First-principles data

the gas-phase oxidative addition Cu(hfac) + HI → CuH(hfac)I (hfac: hexafluoroacetylacetonate) was studied in PW6B95-D3(BJ)//ωB97X-D3(BJ) (remark: the same calculation in ωB97M-V missed its lab check on transition metals' reaction enthalpies; a species has a lower, rearranged form; a species is a high-lying triplet, not what would really form), where its enthalpy change from reactants to products at 298 K equals 110.9 kJ/mol. the gas-phase formation of Mo(HCOO)I3 and HI from MoI4 and HCOOH by protonolysis was studied in PBE0-D3(BJ)//ωB97X-D3(BJ) (remark: the same calculation in ωB97M-V missed its lab check on transition metals' reaction enthalpies), where its enthalpy change from reactants to products at 298 K equals 40.8 kJ/mol. the gas-phase oxidative addition Ir(hfac)(CO)2 + CH3CH2I → Ir(C2H5)(hfac)I(CO)2 (hfac: hexafluoroacetylacetonate) was studied in PW6B95-D3(BJ)//ωB97X-D3(BJ) (remark: the same calculation in ωB97M-V missed its lab check on transition metals' reaction enthalpies; the path may end in a higher isomer of the product), where its enthalpy change from reactants to products at 298 K equals -52.8 kJ/mol. Within r2SCAN-D4//ωB97X-D3(BJ), the homogeneous gas reaction in which IrCl3 and AlI3 swap ligands to yield IrCl2I and AlClI2 (remark: not checked against measurements; strong spin-orbit coupling is left out) is found to have an enthalpy change from reactants to products at 298 K of -63.4 kJ/mol. Within r2SCAN-D4//ωB97X-D3(BJ), the gas-phase insertion TaH3Cp2 + SiF2 → TaH2(SiHF2)Cp2 (remark: the same calculation in ωB97M-V missed its lab check on transition metals' reaction enthalpies) is found to have an enthalpy change from reactants to products at 298 K of -215.6 kJ/mol. the gas-phase ligand exchange Rh(C2H4)2(acac) + GeH4 → RhH(C2H4)2 + GeH3OC(CH3)(CHC(CH3)(O)) (acac: acetylacetonate) was studied in PW6B95-D3(BJ)//ωB97X-D3(BJ) (remark: not checked against measurements), where its enthalpy change from reactants to products at 298 K equals 149.2 kJ/mol. the gas-phase silylation SiH2I2 + SiHCl3 → SiHI2SiCl3 + H2 was studied in PBE0-D3(BJ)//ωB97X-D3(BJ) (remark: not checked against measurements), where its enthalpy change from reactants to products at 298 K equals -5.3 kJ/mol. the vapour-phase abstraction Al(CH3CH(CH3)O)(CH3)2 + F → Al(CH3CH(CH2)O)(CH3)2 + HF was studied in PW6B95-D3(BJ)//ωB97X-D3(BJ), where its enthalpy change from reactants to products at 298 K equals -133.1 kJ/mol. the homogeneous gas reaction SiH3N(CH3)2 + CF3 → SiH3N(CH2)(CH3) + CHF3 (abstraction route) was studied in PBE0-D3(BJ)//ωB97X-D3(BJ), where its enthalpy change from reactants to products at 298 K equals -56.2 kJ/mol. the gas-phase formation of RuOCl2F2 and HF from RuOClF3 and HCl by protonolysis was studied in r2SCAN-D4//ωB97X-D3(BJ) (remark: the same calculation in ωB97M-V missed its lab check on transition metals' reaction enthalpies), where its enthalpy change from reactants to products at 298 K equals -32.2 kJ/mol. the homogeneous gas reaction GaF3 + SiCl3 → GaF2 + SiCl3F (abstraction route) was studied in PW6B95-D3(BJ)//ωB97X-D3(BJ), where its enthalpy change from reactants to products at 298 K equals -131.0 kJ/mol. the homogeneous gas reaction in which TiHI3 and BH3 swap ligands to yield TiH2I2 and BH2I was studied in CCSD(T)//ωB97X-D3(BJ) (remark: not checked against measurements), where its enthalpy change from reactants to products at 298 K equals 127.7 kJ/mol. the gas-phase formation of SiH2ClOCH2CH3 and HCl from SiH2Cl2 and CH3CH2OH by protonolysis was studied in PBE0-D3(BJ)//ωB97X-D3(BJ), where its enthalpy change from reactants to products at 298 K equals -11.0 kJ/mol. Within CCSD(T)//ωB97X-D3(BJ), the gas-phase formation of ZrClI3 and HCl from ZrCl2I2 and HI by protonolysis (remark: the same calculation in ωB97M-V missed its lab check on transition metals' reaction enthalpies) is found to have an enthalpy change from reactants to products at 298 K of 6.8 kJ/mol. the homogeneous gas reaction Ga(C2H5)3 + CH3 → Ga(CH3CH)(C2H5)2 + CH4 (abstraction route) was studied in PBE0-D3(BJ)//ωB97X-D3(BJ), where its enthalpy change from reactants to products at 298 K equals -48.6 kJ/mol. Within PBE0-D3(BJ)//ωB97X-D3(BJ), the vapor-phase oxidative addition (OA) step RhH(PF3)3 + SiH4 → RhH2(SiH3)(PF3)3 (remark: the same calculation in ωB97M-V missed its lab check on transition metals' reaction enthalpies) is found to have an enthalpy change from reactants to products at 298 K of -92.2 kJ/mol. the gas-phase reaction MoO2(acac)2 + cyclo[NHSiH2NHSiH2] → MoO2(NHSiH2NHSiH2OC(CH3)(CHC(O)(CH3)))(acac) (second reactant: a molecular model of a silazane ring of two Si; surface modeled: silicon nitride; acac: acetylacetonate) was studied in r2SCAN-D4//ωB97X-D3(BJ) (remark: not checked against measurements; a structure keeps a stray imaginary mode), where its enthalpy change from reactants to products at 298 K equals -65.9 kJ/mol. Within PW6B95-D3(BJ)//ωB97X-D3(BJ), the gas-phase formation of RuOF3I and HF from RuOF4 and HI by protonolysis (remark: the same calculation in ωB97M-V missed its lab check on transition metals' reaction enthalpies) is found to have an enthalpy change from reactants to products at 298 K of -84.9 kJ/mol. Within CCSD(T)//ωB97X-D3(BJ), the gas-phase formation of Al(C2H5)2(PH2) and C2H6 from Al(C2H5)3 and PH3 by protonolysis is found to have an enthalpy change from reactants to products at 298 K of -61.7 kJ/mol. the vapor-phase conversion of AlH(CH3)2 to Al(CH3CH(CH3)O)(CH3)2 by protonolysis with CH3CH(CH3)OH (byproduct H2) was studied in r2SCAN-D4//ωB97X-D3(BJ), where its enthalpy change from reactants to products at 298 K equals -140.2 kJ/mol. Within PBE0-D3(BJ)//ωB97X-D3(BJ), the gas-phase reaction PtH(CH3)(COD) + SiH4 → PtH2(COD) + SiH3CH3 (cod: 1,5-cyclooctadiene) (remark: not checked against measurements) is found to have an enthalpy change from reactants to products at 298 K of -41.6 kJ/mol. Within ωB97M-V//ωB97X-D3(BJ), the gas-phase formation of SiBr(CH3)3 and HCl from SiCl(CH3)3 and HBr by protonolysis is found to have an enthalpy change from reactants to products at 298 K of 4.0 kJ/mol, a Gibbs free energy change for the reaction at 100 °C and 1 bar of 4.4 kJ/mol, a Gibbs free energy change for the reaction at 200 °C and 1 bar of 4.5 kJ/mol, a Gibbs free energy change for the reaction at 300 °C and 1 bar of 4.5 kJ/mol and a Gibbs free energy change for the reaction at 400 °C and 1 bar of 4.6 kJ/mol. the gas-phase ligand exchange MoH2Cp2 + TiCl4 = MoHClCp2 + TiHCl3 was studied in r2SCAN-D4//ωB97X-D3(BJ) (remark: not checked against measurements), where its enthalpy change from reactants to products at 298 K equals 123.5 kJ/mol. Within PW6B95-D3(BJ)//ωB97X-D3(BJ), the gas-phase abstraction W((CH3)3CN)2(N(CH3)2)2 + CH3 → W(CH3C(CH2)(CH3)N)((CH3)3CN)(N(CH3)2)2 + CH4 (remark: the same calculation in ωB97M-V missed its lab check on transition metals' reaction enthalpies) is found to have an enthalpy change from reactants to products at 298 K of -13.2 kJ/mol. Within r2SCAN-D4//ωB97X-D3(BJ), the gas-phase formation of Al(OH)3 and CH4 from Al(CH3)(OH)2 and H2O by protonolysis is found to have an enthalpy change from reactants to products at 298 K of -134.7 kJ/mol. the homogeneous gas reaction Al(C2H5)3 + CF3 → Al(CH3CH)(C2H5)2 + CHF3 (abstraction route) was studied in r2SCAN-D4//ωB97X-D3(BJ), where its enthalpy change from reactants to products at 298 K equals -53.9 kJ/mol. the homogeneous gas reaction in which TiH3Cl and AlH3 swap ligands to yield TiH4 and AlH2Cl was studied in r2SCAN-D4//ωB97X-D3(BJ) (remark: not checked against measurements), where its enthalpy change from reactants to products at 298 K equals 57.0 kJ/mol. Within CCSD(T)//ωB97X-D3(BJ), the homogeneous gas reaction PtCl2(CO)2 + SiHCl → Pt(SiHCl2)Cl(CO)2 (bond insertion) (remark: the same calculation in ωB97M-V missed its lab check on transition metals' reaction enthalpies) is found to have an enthalpy change from reactants to products at 298 K of -312.7 kJ/mol. Within r2SCAN-D4//ωB97X-D3(BJ), the gas-phase oxidative addition Ir(hfac)(CO)2 + HCl → IrH(hfac)Cl(CO)2 (hfac: hexafluoroacetylacetonate) (remark: the same calculation in ωB97M-V missed its lab check on transition metals' reaction enthalpies) is found to have an enthalpy change from reactants to products at 298 K of -50.2 kJ/mol. the gas-phase reaction cyclo[C(CO)CHCHCHCH] → cyclo[CCHCHCHCH] + CO was studied in ωB97M-V//PBE0-D3(BJ) in PySCF (remark: not checked against measurements), where its molar enthalpy of reaction at 298 K equals 298.5 kJ/mol. Within ωB97M-V//ωB97X-D3(BJ), the Nb((CH3)3CN)(N(CH3)2)3 + CH3OH → Nb((CH3)3CNH)(N(CH3)2)3(CH3O) addition channel in the gas phase (remark: not checked against measurements) is found to have an enthalpy change from reactants to products at 298 K of -76.9 kJ/mol, a Gibbs free energy change for the reaction at 100 °C and 1 bar of -15.2 kJ/mol, a Gibbs free energy change for the reaction at 200 °C and 1 bar of 1.6 kJ/mol, a Gibbs free energy change for the reaction at 300 °C and 1 bar of 18.3 kJ/mol and a Gibbs free energy change for the reaction at 400 °C and 1 bar of 34.9 kJ/mol. the vapor-phase conversion of Al(CH3)2Cl to Al((CH3)3CNH)(CH3)Cl by protonolysis with (CH3)3CNH2 (byproduct CH4) was studied in PW6B95-D3(BJ)//ωB97X-D3(BJ), where its enthalpy change from reactants to products at 298 K equals -96.5 kJ/mol.